| Compound | System | Method | Remark | Result |
|---|---|---|---|---|
| additional F atom in a-TiN | in one cell, at the highest saddle of the easiest endless path, with nearby atoms Ti 1.94, Ti 2.05, N 2.16, Ti 2.25 Å away, without zero-point energy | PBEsol on rescaled r2SCAN geometries | not checked against measurements; a cell of the glass isn't fully settled; for H in metallic glasses such barriers are mostly above the measured ones; a learned potential made the glass | per-atom permeation barrier relative to gaseous F2 -1.05 eV |
| additional H atom in a-Ti42Si8N50 | in one cell, at the highest saddle of the easiest endless path, with nearby atoms N 1.24, Ti 1.89, Ti 1.91, Ti 1.95 Å away, without zero-point energy | r²SCAN | not checked against measurements; for H in metallic glasses such barriers are mostly above the measured ones; a learned potential made the glass | per-atom permeation barrier relative to gaseous H2 1.46 eV; activation energy for diffusion 1.81 eV |
| additional H atom in a-MoN | mean over sampled cells, zero-point vibrations neglected | RPBE on rescaled r2SCAN geometries | not checked against measurements; an unconverged hop may be higher; for H in metallic glasses such barriers are mostly above the measured ones; a learned potential made the glass | per-atom permeation barrier relative to gaseous H2 1.15 eV; activation energy for diffusion 1.29 eV |
| additional O atom in a-Ru70Ta30 | mean over sampled cells, zero-point vibrations neglected | r²SCAN | not checked against measurements; for H in metallic glasses such barriers are mostly above the measured ones; a learned potential made the glass | activation energy for permeation per atom relative to triplet O2 gas -0.79 eV |
| additional F atom in a-Ti35Si22N43 | in one cell, at the highest saddle of the easiest endless path, with nearby atoms Si 1.76, Ti 1.98, N 2.30 Å away, without zero-point energy | r²SCAN | not checked against measurements; for H in metallic glasses such barriers are mostly above the measured ones; a learned potential made the glass | per-atom permeation barrier relative to gaseous F2 -1.99 eV |
| additional H atom in a-Ti60Ni40 | in one cell, at the highest saddle of the easiest endless path, with nearby atoms Ni 1.62, Ti 1.91, Ti 1.95, Ti 2.05 Å away, without zero-point energy | RPBE on rescaled r2SCAN geometries | the same calculation in r2SCAN missed its lab check on diffusion barriers; for H in metallic glasses such barriers are mostly above the measured ones; a learned potential made the glass | per-atom permeation barrier relative to gaseous H2 -0.06 eV; activation energy for diffusion 0.55 eV |
| additional H atom in a-Ti35Al15N50 | in one cell, at the highest saddle of the easiest endless path, with nearby atoms N 1.28, Ti 1.88, Ti 1.92, Ti 2.02 Å away, without zero-point energy | RPBE on rescaled r2SCAN geometries | not checked against measurements; for H in metallic glasses such barriers are mostly above the measured ones; a learned potential made the glass | per-atom permeation barrier relative to gaseous H2 1.59 eV; activation energy for diffusion 1.87 eV |
| additional O atom in a-Ru37Ta37N26 | in one cell, at the highest saddle of the easiest endless path, with nearby atoms Ru 2.01, Ta 2.01, Ta 2.02 Å away, without zero-point energy | r²SCAN | not checked against measurements; for H in metallic glasses such barriers are mostly above the measured ones; a learned potential made the glass | activation energy for permeation per atom relative to triplet O2 gas -0.85 eV; activation energy for diffusion 2.93 eV |
| additional O atom in a-Ti37Al27C36 | in one cell, at the highest saddle of the easiest endless path, with nearby atoms Al 1.75, Al 1.79, Ti 1.98 Å away, without zero-point energy | r²SCAN | not checked against measurements; for H in metallic glasses such barriers are mostly above the measured ones; a learned potential made the glass | activation energy for permeation per atom relative to triplet O2 gas -3.20 eV; activation energy for diffusion 1.97 eV |
| an extra H atom in amorphous Pd80Si20 | in one cell, at the highest saddle of the easiest endless path, with nearby atoms Pd 1.74, Pd 1.75, Pd 1.82 Å away, without zero-point energy | r²SCAN | this method missed its lab check on diffusion barriers; for H in metallic glasses such barriers are mostly above the measured ones; a learned potential made the glass | per-atom permeation barrier relative to gaseous H2 0.20 eV; activation energy for diffusion 0.36 eV |
| additional O atom in a-TiN | mean over sampled cells, zero-point vibrations neglected | RPBE on rescaled r2SCAN geometries | not checked against measurements; leaves out a cell with no converged saddle; for H in metallic glasses such barriers are mostly above the measured ones; a learned potential made the glass | activation energy for permeation per atom relative to triplet O2 gas -0.96 eV |
| an extra H atom in amorphous W2N | in one cell, at the highest saddle of the easiest endless path, with nearby atoms W 1.88, W 1.91, W 2.01, W 2.36 Å away, without zero-point energy | PBEsol on rescaled r2SCAN geometries | not checked against measurements; for H in metallic glasses such barriers are mostly above the measured ones; a learned potential made the glass | per-atom permeation barrier relative to gaseous H2 0.40 eV |